Calculated properties

SevenNet-0 (machine-learned potential) predicts that ZrAl₂CaO₆ (R32) has a cell volume per atom of 10.1 Å3/atom.

PET-OMat-S (machine-learned potential) gives ScInN2 (P-6m2) (+3.6% uniaxial strain along [0001], other dimensions held) a lowest optical phonon frequency at Γ (imaginary shown as negative) of -136.8 1/cm.

DFT-PBE predicts that C15 Co₂Zr has an average DOS within approximately ±0.2 eV of the Fermi level of 1.305 states/eV per atom.

HSE06@PBE gives ordered Cd₀.₅Zn₀.₅Al₂O₄ (Cm) (+3.38% [010]/[100] shear strain) a calculated band-gap energy of 3.70 eV.

Stillinger-Weber (force field) predicts that Hg₆CdSe₃Te₄ (R3m) has a lowest optical phonon frequency at Γ (imaginary shown as negative) of 17.51 1/cm.

WC gives AlInNSb (R3m) an average DOS within approximately ±0.2 eV of the Fermi level of 0.248 states/eV per atom.

PET-OMat-S (machine-learned potential) predicts that Na₆SbPTe₈ (Amm2) has a G_VRH of 5.46 GPa, a Hill Young's modulus EH of 14.80 GPa, a Poisson's ratio (Voigt–Reuss–Hill average) of 0.354, a polycrystalline longitudinal sound velocity of 2.369 km s⁻¹, a polycrystalline transverse sound velocity of 1.125 km s⁻¹ and a Debye temperature ΘD from the average sound velocity of 119.3 K.

rSCAN predicts that LuYSi₂O₇ (C2) (remark: doubtful: it includes the strain energy of another functional's geometry) has an E_form of -3.47 eV/atom.